## Ge5Si [P21, No. 4]
GFN1-xTB (tight binding) results
elastic Debye temperature θ_D: 327.9 K

## Ta3Mg [P4/mmm, No. 123]
GAM results
elastic Debye temperature θ_D: 316.6 K

## In5P2As3 [Cm, No. 8]
GFN1-xTB (tight binding) results
elastic Debye temperature θ_D: 205.6 K

## LaYW2N6 [Amm2]
PET-OMAD-S+D3(BJ) (machine-learned potential) results
elastic Debye temperature θ_D: 370.7 K

## Mg2Zn3SSe4 [R3m, No. 160]
PBEsol results
elastic Debye temperature θ_D: 262.2 K

## HfCuGa [P-6m2, No. 187]
PBEsol results
elastic Debye temperature θ_D: 367.4 K

## KRhS2 [P-3m1, No. 164]
PBEsol results
elastic Debye temperature θ_D: 361.7 K

## BaGa2S2Te2 [Cccm]
PET-MAD-S 1.6 (machine-learned potential) results
elastic Debye temperature θ_D: 194.0 K

## TaMo3Au2 [Amm2, No. 38]
PET-OMat-S (machine-learned potential) results
elastic Debye temperature θ_D: 193.0 K

## YInCO [P63mc, No. 186]
HSE06 results
elastic Debye temperature θ_D: 469.4 K

## Mg7Se6Te [R3m, No. 160]
PBEsol results
elastic Debye temperature θ_D: 230.0 K

## Sr3Hf3Sb2P4 [P-1, No. 2]
HSE06 results
elastic Debye temperature θ_D: 300.7 K

## CrAl3Ga [R-3m, No. 166]
PBEsol results
elastic Debye temperature θ_D: 544.0 K

## KIrSe2 [P-3m1]
GAM results
elastic Debye temperature θ_D: 244.7 K

## Hf2AlSi2 [Immm, No. 71]
PBEsol results
elastic Debye temperature θ_D: 405.7 K

## Nb3MoCN2 [Immm, No. 71]
PBEsol results
elastic Debye temperature θ_D: 660.1 K